Simulation summary

[DFT-PBE] La2CrAlO6 in R-3: ρ_calc = 6.509 g/cm3, mean NN distance = 2.032 Å, lattice constant a = 5.492 Å, unit-cell parameter c = 13.27 Å, ⟨d_NN⟩ (Cr site, 6-fold coordination) = 1.993 Å
[PBE+D3(BJ)] As₂Se₃ in R3̄m: ρ_calc = 5.749 g/cm3, mean NN distance = 2.657 Å, lattice constant a = 3.772 Å, unit-cell parameter c = 27.20 Å, ⟨d_NN⟩ (As site, 6-fold coordination) = 2.705 Å; vs experiment: As2Se3 (amorphous, glass): density 4.69 g/cm³
[DFT-PBEsol] SbGa₂AlP₄ in P4̄m2: ρ_calc = 3.828 g/cm3, mean NN distance = 2.404 Å, lattice constant a = 3.885 Å, unit-cell parameter c = 11.84 Å, ⟨d_NN⟩ (Sb site, 4-fold coordination) = 2.704 Å
[DFT-PBEsol] ordered Zr₀.₅Ti₀.₅N in R3̄m: ρ_calc = 6.562 g/cm3, mean NN distance = 2.171 Å, lattice constant a = 3.108 Å, unit-cell parameter c = 15.17 Å, ⟨d_NN⟩ (Ti site, 6-fold coordination) = 2.146 Å
[DFT-PBE] ordered Mg₀.₇₅Zn₀.₂₅O in Imma: ρ_calc = 4.310 g/cm3, mean NN distance = 2.121 Å, lattice constant a = 4.269 Å, lattice constant b = 4.270 Å, unit-cell parameter c = 17.10 Å
[DFT-PBE] PbBi in P6̄m2: ρ_calc = 10.84 g/cm3, mean NN distance = 3.490 Å, lattice constant a = 3.490 Å, unit-cell parameter c = 6.046 Å, smallest separation between any lead atom and another atom = 3.490 Å
[DFT-PBEsol] PbH₂ in Pnma: ρ_calc = 7.448 g/cm3, mean NN distance = 1.986 Å, lattice constant a = 5.217 Å, lattice constant b = 4.131 Å, unit-cell parameter c = 8.658 Å, ⟨d_NN⟩ (Pb site, 9-fold coordination) = 2.722 Å
[DFT-r2SCAN] ordered Mg₀.₂₅Zn₀.₇₅O in Pm: ρ_calc = 4.981 g/cm3, mean NN distance = 1.969 Å
[DFT-r2SCAN] ordered In₀.₅Ga₀.₅P in P4/mmm: ρ_calc = 5.020 g/cm3, mean NN distance = 2.603 Å, lattice constant a = 3.497 Å, unit-cell parameter c = 6.667 Å, ⟨d_NN⟩ (P site, 9-fold coordination) = 2.928 Å
[DFT-PBE] Sn₃Si₂C₃ in P3m1: ρ_calc = 5.301 g/cm3, mean NN distance = 2.077 Å, lattice constant a = 3.320 Å, unit-cell parameter c = 14.71 Å, average distance from the Sn site to its first coordination shell = 2.603 Å
[DFT-PBEsol] PdLi3 in Pm-3m: ρ_calc = 3.715 g/cm3, mean NN distance = 2.719 Å, lattice constant a = 3.846 Å, ⟨d_NN⟩ (Li site, 12-fold coordination) = 2.719 Å
[DFT-PBEsol] GeHf₅N₈ in F4̄3m: ρ_calc = 10.13 g/cm3, mean NN distance = 2.045 Å, lattice constant a = 8.904 Å, average distance from the Hf site to its first coordination shell = 2.166 Å